Computed values

Task: estimate the DFT-PBEsol result for hexagonal yttrium tantalum boride YTaB4 in P6/mmm, hexagonal.
Answer: wavenumber of the lowest-lying optical phonon at the Brillouin zone centre (negative if imaginary) 171.3 cm⁻¹, ab-plane electron-phonon resistivity at 300 K 6.400 micro-ohm cm, ρ_c (phonon-limited, 300 K) 12.44 micro-ohm cm, e-ph coupling constant 0.185 and electron mean free path λ (300 K) 26.36 nm

Task: estimate the DFT-PBEsol result for tetragonal lanthanum iridium zinc boride LaIr2Zn2B in P4/mmm, tetragonal.
Answer: electron-phonon resistivity at 300 K 24.4 micro-ohm cm

Q: What does r2SCAN+rVV10 give for Cs2PbZn2Se3S in Cm?
A: The electron band mass is 0.47 m0.

Q: What does DFT-PBEsol give for rhombohedral Mo2Si3C5 in R3m, rhombohedral (uniaxial ε_[0001] = -1.5%, ε_⊥ = 0)?
A: The average DOS within approximately ±0.2 eV of the Fermi level is 0.336 states/eV per atom, the energy relative to the unstrained structure is 3.744 meV/atom and the stress along the uniaxial loading direction (positive for tension) is -7.243 GPa.

Q: What does DFT-HSE06 give for orthorhombic Ag2Na4BrCl5 in Cmmm, orthorhombic (remark: doubtful: it includes the strain energy of another functional's geometry)?
A: The mixing energy relative to Na2AgCl3 and Na2AgBr3 in the I4/mmm structure is -3.846 meV/atom.

Q: What does DFT-r2SCAN give for tetragonal cesium sodium lithium selenide Cs2NaLiSe2 in P-4m2, tetragonal?
A: The unit-cell edge length a is 4.868 Å, the unit-cell parameter c is 8.019 Å, the density is 3.965 g/cc, the average nearest-neighbor distance is 3.120 Å and the average bond length from Se to its 4 closest atoms is 2.840 Å.

Q: What does HSE06+BSE give for cubic scandium aluminum fluoride ScAlF6 in Fm-3m, cubic?
A: The binding energy E_b of the lowest-energy direct exciton is 3.094 eV, the E_opt (first bright exciton) is 6.877 eV and the refractive index at 589 nm including excitonic effects is 1.476.

Q: What does DFT-r2SCAN give for tetragonal Rh-Cu-Al compound RhCuAl2 in P4/mmm, tetragonal (remark: doubtful: it includes the strain energy of another functional's geometry)?
A: The formation energy is -0.70 eV atom⁻¹.

Q: What does DD-RSH-CAM give for trigonal Zn5CdS4Se2 in P3m1, trigonal (at 0.5 GPa)?
A: The calculated bandgap energy is 3.14 eV.

Task: estimate the DFT-HSE06 result for hexagonal Sc-Ir-In-Al compound Sc3IrIn2Al3 in P-62m, hexagonal (remark: doubtful: it includes the strain energy of another functional's geometry).
Answer: formation energy -0.74 eV atom⁻¹

Task: estimate the DFT-r2SCAN result for monoclinic molybdenum phosphide MoP2 in C2/m, monoclinic (at 6 GPa).
Answer: average DOS within approximately ±0.2 eV of the Fermi level 0.200 states/eV per atom

Task: estimate the DFT-PBEsol result for orthorhombic Zr-Au-Zn compound Zr2AuZn in Pmmm, orthorhombic.
Answer: average DOS within approximately ±0.2 eV of the Fermi level 0.985 states/eV per atom, average band velocity magnitude at E_F 3.959 10⁵ m/s, direction-averaged ω_p 5.536 eV and direction-averaged ρλ 7.896 10⁻¹⁶ Ω m²

Q: What does HSEsol give for orthorhombic Ru-Pt compound RuPt in Pmma, orthorhombic?
A: The calculated bandgap energy is 0.00 eV.

Q: What does DFT-PBEsol give for triclinic Zn4SeS3Br4 in P1, triclinic?
A: The formation energy is -0.66 eV atom⁻¹.

Q: What does DFT-HSE06 give for orthorhombic ordered Rb0.5Li0.5F in Cmcm, orthorhombic?
A: The formation energy is -2.88 eV atom⁻¹.

Q: What does DFT-PBEsol give for rhombohedral Ca-Zr-Bi compound CaZrBi2 in R-3m, rhombohedral (uniaxial [1-100] strain of +2.4%)?
A: The volume per atom is 29.1 Å³/atom.